DFT-PBEsol run on amorphous SiO2 slab bearing 4.1 OH per square nanometer of surface, band of the umbrella of CH3 bonded to C (one mode per cell) at the reacting site after the step (O)2Hf(NEtMe)2* + H2O → (O)2Hf(NEtMe)(OH)* + HNEtMe (earlier: Hf(NEtMe)4 binds at O-H and loses NEtMe as HNEtMe, then the grafted group loses NEtMe as HNEtMe to another O-H), 1.5 nm² cell (remark: not checked against measurements; one small patch, and a learned potential made the glass; the product may have lower forms; rough, from few k-points) finished: in-plane IR intensity per cell (x + y) = 12 km/mol